DFT results

We ran r2SCAN with spin–orbit coupling on hexagonal BiInO2 in P63/mmc (remark: The undoped crystal's own electrons and holes change the coefficient by 10 μV/K or more up to 10²¹ per cm³ at 300 K, up to 10²¹ at 600 K and up to 10²¹ at 900 K, and the second set's often at heavier doping and lower temperature too. Those values, of which some even have their sign reversed, hang on the overlap, and on giving electrons and holes the same relaxation time. r2SCAN can close a real gap) and found that its undoped thermopower at 300 K with ∇T along a is 1 μV/K, its undoped thermopower at 600 K with ∇T along a is 2 μV/K, its undoped thermopower at 900 K with ∇T along a is 3 μV/K, its Seebeck tensor component S_cc at 300 K without doping is -7 μV/K, its Seebeck tensor component S_cc at 600 K without doping is -16 μV/K and its Seebeck tensor component S_cc at 900 K without doping is -24 μV/K.